DFT results

| Crystal | Symmetry | System | Theory | Remark | Result |
|---|---|---|---|---|---|
| Ni₂PdPt₃Fe₂ | Pmm2, #25 | -1.6% uniaxial strain along [001] | PBE | - | mean density of states in a window of roughly ±0.2 eV centred on E_F 0.875 states/eV per atom; spin polarization near E_F -51.33 %; largest on-site spin moment 3.133 μ_B |
| Bi₂Nb₃Sc₃ | Amm2, #38 | at 2 GPa | rSCAN | - | mean density of states in a window of roughly ±0.2 eV centred on E_F 0.792 states/eV per atom |
| WC-type niobium nitride | - | -2.4% biaxial strain in the (10-10) plane | LDA | - | mean density of states in a window of roughly ±0.2 eV centred on E_F 0.127 states/eV per atom |
| LuGe₂ | Cmmm, #65 | +1% biaxial strain in the (100) plane | rev-vdW-DF2 | - | mean density of states in a window of roughly ±0.2 eV centred on E_F 0.377 states/eV per atom; energy relative to the unstrained structure -0.883 meV per atom; half-trace of the in-plane stress tensor (compression negative) 1.002 GPa |
| Rh₃Nb | Pm3̄m, #221 | - | PBEsol | - | mean density of states in a window of roughly ±0.2 eV centred on E_F 0.550 states/eV per atom; ⟨v_F⟩ 5.360 10⁵ m/s; Hill shear modulus 165.5 GPa; Hill-averaged Young's modulus 415.7 GPa; elastic modulus C11 447.1 GPa; elastic modulus C12 202.6 GPa |
| PtCu | P4/mmm, #123 | - | PBEsol | - | mean density of states in a window of roughly ±0.2 eV centred on E_F 0.944 states/eV per atom; ⟨v_F⟩ 3.977 10⁵ m/s |
| BaRu2 | P6/mmm | - | PBE | - | mean density of states in a window of roughly ±0.2 eV centred on E_F 0.982 states/eV per atom; ⟨v_F⟩ 3.432 10⁵ m/s; ħω_p (directional average) 4.104 eV; intraband plasma energy for polarisation parallel to the basal plane 4.625 eV; c-axis Drude plasma frequency 2.782 eV; direction-averaged resistivity scaling figure of merit (ρ_0λ) 14.00 10⁻¹⁶ Ω m² |
| PdNi | Pm3̄m, #221 | at 1.5 GPa | PBEsol | doubtful | mean density of states in a window of roughly ±0.2 eV centred on E_F 1.500 states/eV per atom |